Calculations on Sc6C2O (Pnnm) with r²SCAN yield a Sc 3d orbital occupancy per atom of 1.8, a DOS-weighted average of E − E<sub>F</sub> over occupied Sc 3d states of -1.80 eV, a C 2p orbital occupancy per atom of 3.5, a DOS-weighted average of E − E<sub>F</sub> over occupied C 2p states of -2.63 eV, an O 2p orbital occupancy per atom of 5.0 and a DOS-weighted average of E − E<sub>F</sub> over occupied O 2p states of -6.23 eV.
With r²SCAN, we obtain for CuOSY (P4/nmm, no. 129) an yttrium electric field gradient (V<sub>zz</sub>) of 6.74 ×10²¹ V/m², an electric field gradient asymmetry η at the yttrium nucleus of 0.00, a copper electric field gradient (V<sub>zz</sub>) of -0.158 ×10²¹ V/m², an electric field gradient asymmetry η at the copper nucleus of 0.00, a Cu NQCC (absolute value) of 0.842 MHz and a maximum copper nuclear quadrupole resonance (NQR) frequency of 0.421 MHz.
With r²SCAN, we obtain for Ag<sub>3</sub>Bi<sub>3</sub>NpS<sub>8</sub> (R-3m, no. 166) a m<sub>e</sub>* in the ab plane of 0.42 m_0 and a m<sub>e</sub>* along c of 3.5 m_0.
Calculations on SrCa2Rh (Cmcm) with r²SCAN yield a Rh 4d orbital occupancy per atom of 9.1 and a DOS-weighted average of E − E<sub>F</sub> over occupied Rh 4d states of -1.68 eV.
With r²SCAN, we obtain for GaNbPd (I4mm, no. 107) a L* (CIELAB colour) of 77, an a* of 1, a b* coordinate in CIELAB colour space of 3 and a chroma (C*<sub>ab</sub>) of 3.
Experiment gives Sn (I41/amd) a density of 7304 kg/m³, or 7.304 g/cm³ (293 K). With r²SCAN, we obtain for bcc Sn (Im-3m, no. 229) (remark: elastically unstable) a ρ of 7.35 g/cm^3.
With r²SCAN+rVV10, we obtain for Cs2Tl2Sb (C2/c) a net magnetization of 0.00 μB per atom.
With r²SCAN, we obtain for NaO<sub>6</sub>OsYb<sub>2</sub> (Pmn2<sub>1</sub>, no. 31) a net magnetization of 0.10 μB per atom.
Calculations on La(SeO3)F (P21/m) with r²SCAN with spin–orbit coupling yield a valence-band spin-splitting energy of 0.00 meV, a linear spin-splitting coefficient for holes of 0.00 eV Å, a spin splitting Δ<sub>CB</sub> of 0.00 meV and a conduction-band spin-splitting constant α of 0.00 eV Å.
Calculations on C<sub>10</sub>H<sub>10</sub>N<sub>8</sub>Ni (P-1, no. 2) with r²SCAN+rVV10 yield an incompressibility of 13 GPa.
With r²SCAN, we obtain for RbAg2(CO3)2 (P-1) a N_4d(E<sub>F</sub>) of Ag in states/(eV·Ag atom) of 0.42, a N_2p(E<sub>F</sub>) of C in states/(eV·C atom) of 0.003 and a N_2p(E<sub>F</sub>) of O in states/(eV·O atom) of 0.24.
Calculations on LaPd7Cu5 (Imm2) with r²SCAN yield a volume per atom of 14.9 A^3/atom.
With r²SCAN+U, we obtain for CrGdO<sub>6</sub>S (P-31c, no. 163) a m<sub>h</sub>* (ab plane) of 18 m_0 and an effective mass of holes in the c direction of 15 m_0.
With r²SCAN+rVV10, we obtain for Ge<sub>3</sub>SbTe<sub>4</sub>Y<sub>8</sub> (R-3m, no. 166) a N_5p(E<sub>F</sub>) of Te in states/(eV·Te atom) of 0.038.
Calculations on O<sub>14</sub>Rb<sub>3</sub>V<sub>5</sub> (P31m, no. 157) with r²SCAN yield a G-modulus of 22.0 GPa, a Young's modulus of 56.1 GPa, a Poisson's ratio ν of 0.28, a ρ of 3.50 g/cm^3, a bulk modulus of 25.8 GPa and a universal elastic anisotropy index of 2.7.
With r²SCAN+U, we obtain for Mn5VO8 (C2/m) an electron effective mass for density of states calculations of 4.8 m_0, a CB effective density of states at 300 K of 2.6e+20 cm⁻³, an E(next same-spin CB) − E(lowest CB) of 0.50 eV, a separation between E<sub>c</sub>↑ and E<sub>c</sub>↓ of 0.71 eV, a hole effective mass of 3.8 m_0 and a valence band DOS mass of 2.3 m_0.